## α-cristobalite SiO2(101) surface with 4.9 single silanols/nm², etch step (*O)GeF3 + HCl(g) → *OH + GeClF3(g) (HCl breaking the last Ge-O back bond; once the site has reacted with 2 HF; Ge in place of the reacting Si atom; the site also has a dative bond to *OH), 1.63 nm² slab model
HSE06-D3(BJ)//r2SCAN+rVV10 results
remark: not checked against measurements
adsorption energy before reaction (negative if bound): -0.41 eV
reaction energy (from the separated reactants to the separated products): -0.08 eV
reaction energy (from the separated reactants to the separated products, at the best site found): -0.24 eV
reaction energy (from the separated reactants to the adsorbed products, before desorption): -0.60 eV

## mono-H-terminated Si(111), one H per top-layer Si, etch step (*Si)SiBr3 + Br2(g) → *SiBr + SiBr4(g) (Br2 breaking the last Si-Si back bond), A = 1.15 nm² per surface cell
HSE06-D3(BJ)//r2SCAN+rVV10 with a ωB97M-V cluster correction results
remark: not checked against measurements
adsorption energy before reaction (negative if bound): -0.40 eV
reaction energy (from the separated reactants to the separated products): -2.29 eV
reaction energy (from the separated reactants to the adsorbed products, before desorption): -2.71 eV
desorption energy of the gaseous product: 0.42 eV

## dimerized Si0.5Ge0.5(100)-(2×1) with all dimer atoms singly capped by hydrogen, etch step (*Ge)Si(OH)3 + H2O(g) → *GeH + Si(OH)4(g) (H2O breaking the last Si-Ge back bond; once the site has reacted with 2 H2O), scission of the 2.39 Å bond at the Si with starting bonds Si-O 1.63, 1.64, 1.64 Å and Si-Ge 2.39 Å, in-plane cell area 1.22 nm²
RPBE//r2SCAN+rVV10 results
remark: not checked against measurements; one random arrangement of the alloy
adsorption energy before reaction (negative if bound): -0.16 eV

## clean (001) surface of germanium with 2×1 periodicity, reaction AsH3(g) → AsH2* + H* (dissociative adsorption) at neighbouring atoms of two dimers in one row (bare Ge and bare Ge), lateral cell area of 2.56 nm²
r2SCAN+rVV10 results
remark: not checked against measurements
adsorption energy before reaction (negative if bound): -0.82 eV
reaction energy (from the separated reactants to the product): -1.54 eV